Within PBEsol on rescaled r²SCAN geometries, the Mg_Cu–F_Cu defect pair in Cu [#225] (cell with 108 lattice sites, actual separation 1.90 Å, nominal site separation 2.53 Å, 4 mutual host neighbours) (remark: the same calculation in r2SCAN missed its lab check on indium's pairs in Cu and Ag) is found to have an Eb (positive if bound) of 0.701 eV.